Compound; Symmetry; Case; Functional; Remark; Result
BaNiF₆; R3̄m; -; LDA; -; formation enthalpy -2.7 eV/atom
TaNi₃; Fmmm; -; LDA (VWN); -; D(E) averaged from about 0.4 eV below to about 0.4 eV above EF 0.445 states/eV per atom
Mg₂Cd₂HgSeTe₄; Cm; -; HSE06; -; calculated min. direct gap 1.591 eV
Na4BrCl3; Amm2; on the lattice of Ag4BrCl3; PBEsol; -; calculated VBM–CBM gap 4.6 eV
HgPb₃Se₃Te; R3m; at 4 GPa; PBEsol; -; lowest zone-center optical phonon frequency (negative if imaginary) 26.32 1/cm
MgHfPd2; Fm-3m; +2% biaxial strain in the (111) plane; r2SCAN; -; mean atomic volume 17 Å³/atom
Hf₂WPd; P4/mmm; uniaxial strain ε = +4.5% along [110]; r2SCAN; -; lowest zone-center optical phonon frequency (negative if imaginary) 79.56 1/cm
Sr₂Ga₂Al₂TeS₇; Cm; uniaxial strain ε = -1.2% along [100]; PBEsol; -; "lowest zone-center optical phonon frequency (negative if imaginary) 49.06 1/cm; mean electronic dielectric constant ε∞ 5.570; polarization-averaged long-wavelength refractive index 2.360"
V₂CrMo₂; I4mm; -; r2SCAN; -; "crystal density 8.360 g cm⁻³; average nearest-neighbor distance 2.597 Å; Cr–neighbour distance averaged over the 8 closest atoms 2.582 Å; Mo–neighbour distance averaged over the 8 closest atoms 2.621 Å"
BAlAs2; Pmm2; -3% biaxial strain in the (001) plane; PBEsol; without LO-TO splitting; highest phonon wavenumber at q = 0 (without LO–TO splitting) 645 1/cm
BaSi₂; P6/mmm; -; r2SCAN; -; lowest zone-center optical phonon frequency (negative if imaginary) -96.58 1/cm
TiSiC₂; R3m; biaxially strained by +2% in the (0001) plane; PBEsol; doubtful; "mean electronic dielectric constant ε∞ 13.98; polarization-averaged long-wavelength refractive index 3.739"
BaNb2O6; P4/mmm; -; LAK; doubtful: it includes the strain energy of another functional's geometry; formation enthalpy -3.0 eV/atom
BaPdCuGa; R3m; +3% biaxial strain in the (0001) plane; PET-OMAD-S (machine-learned potential); without LO-TO splitting; highest phonon wavenumber at q = 0 (without LO–TO splitting) 170 1/cm
BaGa₂Ge₂; I4/mmm; at the lattice parameters of BaSn₂Ge₂; HSE06; -; D(E) averaged from about 0.2 eV below to about 0.2 eV above EF 0.595 states/eV per atom
MgPt₆Pd; Fm3̄m; -; HSE06; -; formation enthalpy -0.4 eV/atom
Sr2Ca2Zn2Bi3As; Cm; -; r2SCAN+D3(BJ)-ATM; -; E_mix (ref. SrCaZnAs₂ and SrCaZnBi₂, both Cmc21) 8.123 meV/atom
Ru₂O₃; C2/c; -; SevenNet-l3i5 (machine-learned potential); -; lowest zone-center optical phonon frequency (negative if imaginary) 39.53 1/cm
ZrHgTe₂; R3̄m; -; WC; -; calculated VBM–CBM gap 0.0 eV
Bi₃GaSe₆; R3m; at the lattice parameters of Bi₃InSe₆; PET-OMAD-S+D3(BJ) (machine-learned potential); without LO-TO splitting; highest phonon wavenumber at q = 0 (without LO–TO splitting) 196 1/cm
CaLuNO; Pmma; -; SevenNet-l3i5 (machine-learned potential); -; formation enthalpy -2.3 eV/atom
HfPtNiCu; F4̄3m; -; PBEsol; without LO-TO splitting; highest phonon wavenumber at q = 0 (without LO–TO splitting) 181 1/cm
Ti₅Nb; Cmmm; -; PBEsol; -; lowest zone-center optical phonon frequency (negative if imaginary) -59.73 1/cm
Nb₂Ru; P4/mmm; -; SevenNet-l3i5 (machine-learned potential); -; mean atomic volume 17 Å³/atom